{"formula": "intermetallic Hf6CrSn2", "sg": "P-62m, hexagonal", "xc": "MACE-MPA-0 (machine-learned potential)", "G_VRH [GPa]": 49.73, "E_VRH [GPa]": 128.5, "C11 [GPa]": 163.8, "C12 [GPa]": 68.36, "C13 [GPa]": 83.75, "C33 [GPa]": 128.8}
{"formula": "Ti6GeSb", "sg": "Pm-3, cubic", "xc": "PBEsol", "remark": "without LO-TO splitting", "highest optical phonon frequency at Γ [cm^-1]": 315}